First-principles data

With r2SCAN+U, we obtain for MnP2O6 in C2/c (at 300 K) a median velocity of phonons carrying heat along the best-conducting direction of 2.8 km/s and a median τ of heat-carrying phonons along the κ_max direction of 1.4 ps.
With r2SCAN+rVV10, we obtain for tetragonal Hf3Te2 in I4/mmm (300 K) a median velocity of phonons carrying heat along the best-conducting direction of 1.7 km/s and a median τ of heat-carrying phonons along the κ_max direction of 16 ps.
Calculations on orthorhombic Y2Se2S in Immm (600 K) with r2SCAN+rVV10 yield a median velocity of phonons carrying heat along the best-conducting direction of 2.0 km/s and a median τ of heat-carrying phonons along the κ_max direction of 7.4 ps.
With r2SCAN, we obtain for orthorhombic LaGaOSe2 in Pca21 (600 K) a median heat-carrier speed in the least thermally conductive direction of 1.5 km/s and a τ_median of heat carriers along the axis of smallest κ of 13 ps.
Calculations on monoclinic Y4N2SeS2 in C2/m (300 K) with r2SCAN yield a median velocity of phonons carrying heat along the best-conducting direction of 2.4 km/s and a median τ of heat-carrying phonons along the κ_max direction of 14 ps.
With r2SCAN, we obtain for monoclinic potassium gadolinium tungstate (300 K) a median heat-carrier speed in the least thermally conductive direction of 1.6 km/s and a τ_median of heat carriers along the axis of smallest κ of 4.3 ps.
Calculations on orthorhombic CaGeSe2 in Pmn21 (300 K) with r2SCAN+rVV10 yield a median heat-carrier speed in the least thermally conductive direction of 1.6 km/s and a τ_median of heat carriers along the axis of smallest κ of 3.0 ps.
With r2SCAN+rVV10, we obtain for monoclinic silicon ditelluride in P21/c (600 K) a median heat-carrier speed in the least thermally conductive direction of 0.88 km/s and a τ_median of heat carriers along the axis of smallest κ of 8.0 ps.
Calculations on monoclinic CaBiO2Cl in P21/m (300 K) with r2SCAN yield a median velocity of phonons carrying heat along the best-conducting direction of 1.8 km/s and a median τ of heat-carrying phonons along the κ_max direction of 6.4 ps.
With r2SCAN+rVV10, we obtain for Cs2P2Se6 in Immm (at 300 K) a median velocity of phonons carrying heat along the best-conducting direction of 1.6 km/s and a median τ of heat-carrying phonons along the κ_max direction of 4.0 ps.
Calculations on Zr2Al4C5 in R-3m (at 600 K) with r2SCAN yield a median heat-carrier speed in the least thermally conductive direction of 3.2 km/s and a τ_median of heat carriers along the axis of smallest κ of 6.7 ps.
With r2SCAN, we obtain for orthorhombic CuTaS3 in Pnma (300 K) a median velocity of phonons carrying heat along the best-conducting direction of 2.2 km/s and a median τ of heat-carrying phonons along the κ_max direction of 32 ps.
Calculations on rhombohedral KDyS2 in R-3m (300 K) with r2SCAN+rVV10 yield a median heat-carrier speed in the least thermally conductive direction of 1.7 km/s and a τ_median of heat carriers along the axis of smallest κ of 32 ps.
With r2SCAN+rVV10, we obtain for In4S3 in Pnnm (at 300 K) a median heat-carrier speed in the least thermally conductive direction of 1.3 km/s and a τ_median of heat carriers along the axis of smallest κ of 18 ps.
With r2SCAN, we obtain for CaCuN in P42/mmc (at 600 K) a median velocity of phonons carrying heat along the best-conducting direction of 2.7 km/s and a median τ of heat-carrying phonons along the κ_max direction of 1.9 ps.
Calculations on monoclinic lithium monophosphide in P21/c (300 K) with r2SCAN yield a median heat-carrier speed in the least thermally conductive direction of 2.3 km/s and a τ_median of heat carriers along the axis of smallest κ of 3.2 ps.
With r2SCAN, we obtain for orthorhombic CaB2S4 in Cccm (300 K) a median velocity of phonons carrying heat along the best-conducting direction of 3.6 km/s and a median τ of heat-carrying phonons along the κ_max direction of 4.6 ps.
With r2SCAN, we obtain for B19 MoPt (600 K) a median heat-carrier speed in the least thermally conductive direction of 1.7 km/s and a τ_median of heat carriers along the axis of smallest κ of 7.2 ps.
Calculations on orthorhombic KAuS in Cmcm (300 K) with r2SCAN+rVV10 yield a median velocity of phonons carrying heat along the best-conducting direction of 1.5 km/s and a median τ of heat-carrying phonons along the κ_max direction of 5.0 ps.
Calculations on Ba2ScAlSe5 in Cmc21 (at 600 K) with r2SCAN+rVV10 yield a median heat-carrier speed in the least thermally conductive direction of 1.5 km/s and a τ_median of heat carriers along the axis of smallest κ of 11 ps.
Calculations on LiBC in P63/mmc (at 300 K) with r2SCAN yield a median heat-carrier speed in the least thermally conductive direction of 5.1 km/s and a τ_median of heat carriers along the axis of smallest κ of 9.0 ps.
With r2SCAN+rVV10, we obtain for orthorhombic BaYAgTe3 in Cmcm (300 K) a median velocity of phonons carrying heat along the best-conducting direction of 1.4 km/s and a median τ of heat-carrying phonons along the κ_max direction of 12 ps.
With r2SCAN+rVV10, we obtain for monoclinic aluminum monoselenide in C2/m (300 K) a median heat-carrier speed in the least thermally conductive direction of 0.93 km/s and a τ_median of heat carriers along the axis of smallest κ of 36 ps.
With r2SCAN, we obtain for La3AgSiS7 in P63 (at 600 K) a median velocity of phonons carrying heat along the best-conducting direction of 1.8 km/s and a median τ of heat-carrying phonons along the κ_max direction of 5.8 ps.
With r2SCAN+rVV10, we obtain for 2H-chromium diselenide (300 K) a median velocity of phonons carrying heat along the best-conducting direction of 2.3 km/s and a median τ of heat-carrying phonons along the κ_max direction of 31 ps.
With r2SCAN, we obtain for orthorhombic Sm4O4Se3 in Amm2 (600 K) a median velocity of phonons carrying heat along the best-conducting direction of 1.6 km/s and a median τ of heat-carrying phonons along the κ_max direction of 3.3 ps.
With r2SCAN, we obtain for clinopyroxene zinc metasilicate (300 K) a median velocity of phonons carrying heat along the best-conducting direction of 2.5 km/s and a median τ of heat-carrying phonons along the κ_max direction of 1.8 ps.
With r2SCAN+rVV10, we obtain for 2H-WS2 in P63/mmc (at 600 K) a median heat-carrier speed in the least thermally conductive direction of 1.4 km/s and a τ_median of heat carriers along the axis of smallest κ of 68 ps.
Calculations on orthorhombic Rb2Th2S5 in Cmce (600 K) with r2SCAN+rVV10 yield a median heat-carrier speed in the least thermally conductive direction of 1.7 km/s and a τ_median of heat carriers along the axis of smallest κ of 8.0 ps.
Calculations on LaBi3S6 in P21/m (at 300 K) with r2SCAN+rVV10 yield a median velocity of phonons carrying heat along the best-conducting direction of 1.3 km/s and a median τ of heat-carrying phonons along the κ_max direction of 8.6 ps.
With r2SCAN+rVV10, we obtain for La4N2S3 in C2/m (at 300 K) a median heat-carrier speed in the least thermally conductive direction of 1.6 km/s and a τ_median of heat carriers along the axis of smallest κ of 21 ps.
Calculations on monoclinic MnAuO3 in P21/m (300 K) with r2SCAN+U yield a median heat-carrier speed in the least thermally conductive direction of 1.8 km/s and a τ_median of heat carriers along the axis of smallest κ of 46 ps.